First-principles data

At the r2SCAN+rVV10 level, rhombohedral Mg2AsI in No. 166 shows a density of 4.21 g/cm³, an energy above competing phases of 68 meV/atom and a cohesive energy of 2.91 eV/atom. According to DFT (r2SCAN), monoclinic IrO2F in No. 15 has a density of 8.99 g/cm³, an energy above competing phases of 139 meV/atom, a cohesive energy of 4.36 eV/atom and a states at Fermi level of 0.52 per eV per atom. Measurements on ZnO (P63mc) find a density of 5.68 g/cm³ (zincite, from specific gravity) and a cohesive energy of 174 kcal/mol, or 3.77 eV per atom. According to DFT (r2SCAN), wurtzite zinc oxide in No. 186 has a density of 5.72 g/cm³, an energy above competing phases of -971 meV/atom and a cohesive energy of 3.79 eV/atom. At the r2SCAN+rVV10 level, monoclinic TlFeSe2 (thallium iron selenide) in No. 12 shows a density of 6.70 g/cm³, an energy above competing phases of -71 meV/atom and a cohesive energy of 3.63 eV/atom. According to DFT (r2SCAN), cubic Mg3Pt4Sb4 (magnesium platinum antimonide) in No. 215 has a density of 9.18 g/cm³, an energy above competing phases of 108 meV/atom, a cohesive energy of 4.09 eV/atom and a states at Fermi level of 0.52 per eV per atom. According to r2SCAN+rVV10, CsAgHfS3 in Cmcm has a density of 5.77 g/cm³, an energy above competing phases of 45 meV/atom and a cohesive energy of 4.67 eV/atom. At the r2SCAN+rVV10 level, Mg(BF4)F in Cmc21 shows a density of 2.32 g/cm³, an energy above competing phases of 46 meV/atom and a cohesive energy of 5.18 eV/atom. When Na2ZrO3 (C2/c) is measured, the density is 4 g/cm³. At the r2SCAN+rVV10 level, monoclinic Na2ZrO3 (sodium zirconate) in No. 12 shows a density of 4.18 g/cm³, an energy above competing phases of -173 meV/atom and a cohesive energy of 5.65 eV/atom. According to DFT (r2SCAN), Cs2MoO2F4 in Imm2 has a density of 4.08 g/cm³ and a cohesive energy of 4.60 eV/atom. At the DFT (r2SCAN) level, CsAuSi in Immm shows a density of 5.59 g/cm³, an energy above competing phases of 88 meV/atom, a cohesive energy of 3.17 eV/atom and a states at Fermi level of 0.27 per eV per atom. At the DFT (r2SCAN) level, AuBe2 in Fd-3m shows a density of 10.86 g/cm³, an energy above competing phases of 9 meV/atom, a cohesive energy of 3.79 eV/atom and a states at Fermi level of 0.12 per eV per atom. At the DFT (r2SCAN) level, hexagonal LiMgBO3 (lithium magnesium borate) in No. 176 shows a density of 2.71 g/cm³ and a cohesive energy of 5.70 eV/atom. According to r2SCAN+rVV10, Tl2BaTe4 in I422 has a density of 6.66 g/cm³, an energy above competing phases of 78 meV/atom and a cohesive energy of 3.12 eV/atom. At the DFT (r2SCAN) level, Cd4Al6O12S in I-43m shows a density of 4.01 g/cm³, an energy above competing phases of -7 meV/atom and a cohesive energy of 5.30 eV/atom. At the r2SCAN+U level, cubic Ni3MnO4 (nickel manganese oxide) in No. 221 shows a density of 6.37 g/cm³ and an energy above competing phases of 38 meV/atom. At the DFT (r2SCAN) level, LiTiCu4 in F-43m shows a density of 6.56 g/cm³, a cohesive energy of 3.63 eV/atom and a states at Fermi level of 0.80 per eV per atom. At the r2SCAN+rVV10 level, monoclinic Li3TlCl6 (lithium thallium chloride) in No. 12 shows a density of 3.47 g/cm³, an energy above competing phases of 8 meV/atom and a cohesive energy of 3.15 eV/atom. According to DFT (r2SCAN), HfCoGe in Pnma has a density of 11.35 g/cm³, an energy above competing phases of -75 meV/atom, a cohesive energy of 5.62 eV/atom and a states at Fermi level of 0.41 per eV per atom. At the DFT (r2SCAN) level, monoclinic NbCs2SbO6 in No. 11 shows a density of 4.73 g/cm³, an energy above competing phases of 24 meV/atom and a cohesive energy of 4.93 eV/atom. According to DFT-PBEsol, rhombohedral Li2ZnMo2N4 (lithium zinc molybdenum nitride) in No. 160 has a density of 6.37 g/cm³. According to r2SCAN+rVV10, TlIBr in I-4m2 has a density of 5.72 g/cm³, an energy above competing phases of 146 meV/atom, a cohesive energy of 2.25 eV/atom and a states at Fermi level of 0.16 per eV per atom. According to DFT (r2SCAN), tetragonal Y2O (yttrium oxide) in No. 141 has a density of 5.33 g/cm³ and a states at Fermi level of 0.63 per eV per atom. Experiment gives Ge3N4 (Fd-3m) a density of 6.57 g/cm³ (γ, spinel). At the DFT (r2SCAN) level, γ-Ge3N4 in Fd-3m shows a density of 6.56 g/cm³, an energy above competing phases of 108 meV/atom and a cohesive energy of 4.46 eV/atom. At the DFT (r2SCAN) level, hexagonal YB3O6 (yttrium metaborate) in No. 176 shows a density of 2.35 g/cm³, an energy above competing phases of 92 meV/atom and a cohesive energy of 6.85 eV/atom.